DFT results

DFT-LDA gives (Zn + W)-doped rutile TiO2 (16-f.u. cell, Ti sites substituted with 1 Zn and 1 W) (lowest-energy configuration found, zero stress, Fmm2, ideal rutile axes a ≤ b, single domain at 0 K, clamped strain) (remark: the same calculation in r2SCAN+rVV10 missed its lab check; functionals disagree over twofold along one direction; undoped rutile TiO2 comes out much too soft) a Tr(ε_static)/3 of 218, a static dielectric constant along a of 196, a static permittivity εb of 196 and a static k value in the c direction of 262.

DFT-LDA predicts that polar orthorhombic (Pca21) HfO2 with Sr on 3.12% of the cation sites, compensating vacancies on 1.56% of the O sites and uncompensated vacancies on 1.56% of the O sites (stress-free, one quasi-random Hf31SrO62 cell) (remark: not checked against measurements) has a mean static relative permittivity at constant strain of 21.5, an ε∞ (mean) of 5.29, an ε11^S (static, a = long axis) of 19.2, an ε22^S (static) of 23.1 and a clamped static relative permittivity along the polar axis c of 22.1.

r2SCAN meta-GGA predicts that Ge+Ce co-substituted Hf0.5Zr0.5O2 with the tetragonal P42/nmc structure (cation-site fractions: 6.25% Ge, 6.25% Ce) (fully relaxed, single Hf14Zr14Ge2Ce2O64 SQS) (remark: the same calculation in r2SCAN+rVV10 missed its lab check; the tetragonal cell is distorted, and is tetragonal only on average; functionals disagree widely) has a mean static relative permittivity at constant strain of 54.3, an ε_min^S (static, smallest principal value) of 20.3, a middle principal static relative permittivity at fixed strain of 67.2 and a highest principal component of the static clamped-strain permittivity of 75.3.

r2SCAN meta-GGA predicts that P21/c-phase HfO2 with 12.5% of the cation sites taken by V and 6.25% of the anion sites taken by N (fully relaxed, single Hf28V4O60N4 SQS) has a mean static relative permittivity at constant strain of 20.4, an ε_min^S (static, smallest principal value) of 17.9, a middle principal static relative permittivity at fixed strain of 21.0 and a highest principal component of the static clamped-strain permittivity of 22.3.

r2SCAN+rVV10 with PBEsol's Born charges and ε∞ gives Ruddlesden-Popper Sr5Ti4O13 with Sr-site Ba substitution (x = 4/2 per formula unit) (lowest arrangement found, stress-free, space group Fmm2, the ideal Ruddlesden-Popper cell's axes a ≤ b, single domain at 0 K and fixed strain) (remark: this method missed its lab check; functionals disagree on how polar it is; the cell is polar, so this may be a frozen ferroelectric's response) a Tr(ε_static)/3 of 164, a static dielectric constant along a of 218, a static permittivity εb of 218 and a static k value in the c direction of 57.3.

r2SCAN meta-GGA predicts that tin-doped ZrO2, monoclinic P21/c polymorph, 6.25% cation-site doping (in-plane lattice fixed to the polar phase's (111) plane at -2% biaxial strain, most stable orientation of this phase, one Zr30Sn2O64 special quasirandom structure) (remark: not checked against measurements; the monoclinic phase is strongly distorted) has a mean static relative permittivity at constant strain of 22.1, an εzz(0) at fixed strain, z along the film normal, long axis ≈55° and twofold axis ≈55° from z, z within its acute angle of 20.9, an ε∞ (mean) of 4.81, an ε_min^S (static, smallest principal value) of 16.2, a middle principal static relative permittivity at fixed strain of 21.9 and a highest principal component of the static clamped-strain permittivity of 28.1.

DFT-LDA predicts that a (111) CaTiO3/CaHfO3 perovskite SL (repeat unit of 3 + 1 cation layers, cell fully relaxed in P21/c, pseudocubic a, b, c from shortest to longest, fixed-cell monodomain response at 0 K) (remark: the same calculation in r2SCAN+rVV10 missed its lab check; r2SCAN+rVV10 overestimates undoped CaTiO3's permittivity) has a Tr(ε_static)/3 of 86.1, a static k value (out of plane) of 76.9, a static dielectric constant along a of 84.2, a static permittivity εb of 87.0 and a static k value in the c direction of 87.0.

DFT (PBEsol) predicts that monoclinic (P21/c) Hf0.75Zr0.25O2 with Ba on 6.25% of the cation sites and compensating vacancies on 3.12% of the O sites (stress-free, one quasi-random Hf23Zr7Ba2O62 cell) has a mean static relative permittivity at constant strain of 19.4, an ε_min^S (static, smallest principal value) of 16.2, a middle principal static relative permittivity at fixed strain of 20.9 and a highest principal component of the static clamped-strain permittivity of 21.1.

DFT (PBEsol) predicts that tetragonal (P42/nmc) HfO2 with Ho on 12.5% of the cation sites and compensating vacancies on 3.12% of the O sites (stress-free, one quasi-random Hf28Ho4O62 cell) (remark: the same calculation in r2SCAN+rVV10 missed its lab check; the tetragonal cell is distorted, and is tetragonal only on average; the cell is held, and may deform if free) has a mean static relative permittivity at constant strain of 30.2, an ε_min^S (static, smallest principal value) of 28.0, a middle principal static relative permittivity at fixed strain of 30.4 and a highest principal component of the static clamped-strain permittivity of 32.1.

DFT-LDA predicts that SrHfO3 perovskite with 2 Nd on Sr sites and 1 strontium vacancy per 8 f.u. (most stable configuration found, fully relaxed, Pm symmetry, pseudocubic a ≤ b ≤ c, clamped single-domain values at 0 K) (remark: the same calculation in r2SCAN+rVV10 missed its lab check) has a Tr(ε_static)/3 of 24.1, a static dielectric constant along a of 26.3, a static permittivity εb of 23.7 and a static k value in the c direction of 22.4.

r2SCAN meta-GGA predicts that ZrO2 in the tetragonal P42/nmc structure with La replacing 6.25% of the cations and Cl replacing 3.12% of the anions (fully relaxed, single Zr30La2O62Cl2 SQS) (remark: the same calculation in r2SCAN+rVV10 missed its lab check; the tetragonal cell is distorted, and is tetragonal only on average) has a mean static relative permittivity at constant strain of 34.1, an ε_min^S (static, smallest principal value) of 23.5, a middle principal static relative permittivity at fixed strain of 33.1 and a highest principal component of the static clamped-strain permittivity of 45.6.

r2SCAN meta-GGA predicts that monoclinic (P21/c) HfO2 with Al on 3.12% of the cation sites and P on 3.12% of the cation sites (stress-free, one quasi-random Hf30AlPO64 cell) has a mean static relative permittivity at constant strain of 18.0, an ε_min^S (static, smallest principal value) of 15.4, a middle principal static relative permittivity at fixed strain of 18.8 and a highest principal component of the static clamped-strain permittivity of 20.0.

r2SCAN meta-GGA gives HfO2 (monoclinic, P21/c) with an S anion-site fraction of 6.25% (no external stress, supercell composition Hf32O60S4) a mean static relative permittivity at constant strain of 20.0, an ε_min^S (static, smallest principal value) of 17.1, a middle principal static relative permittivity at fixed strain of 20.6 and a highest principal component of the static clamped-strain permittivity of 22.3.

r2SCAN meta-GGA gives P21/c-phase Hf0.5Zr0.5O2 with 6.25% of the cation sites taken by Al and 3.12% of the anion sites taken by F (fully relaxed, single Hf15Zr15Al2O62F2 SQS) a mean static relative permittivity at constant strain of 18.5, an ε_min^S (static, smallest principal value) of 15.5, a middle principal static relative permittivity at fixed strain of 19.8 and a highest principal component of the static clamped-strain permittivity of 20.3.

DFT (PBEsol) gives rock-salt MgO with 1 Zr in place of Mg and 2 Li in place of Mg in a 16 f.u. cell (single-domain Cm phase, lowest-energy configuration sampled, clamped at its stress-free lattice, 0 K, pseudocubic axes ordered a ≤ b ≤ c) (remark: the same calculation in r2SCAN+rVV10 missed its lab check; r2SCAN+rVV10 misses the rise in permittivity seen in real (Be,Mg)O films) a Tr(ε_static)/3 of 12.6, a static dielectric constant along a of 12.4, a static permittivity εb of 12.8 and a static k value in the c direction of 12.5.

DFT-LDA gives monoclinic (P21/c) Hf0.5Zr0.5O2 with Tb on 18.8% of the cation sites and compensating vacancies on 4.69% of the O sites (stress-free, one quasi-random Hf13Zr13Tb6O61 cell) a mean static relative permittivity at constant strain of 17.7, an ε_min^S (static, smallest principal value) of 15.7, a middle principal static relative permittivity at fixed strain of 18.2 and a highest principal component of the static clamped-strain permittivity of 19.3.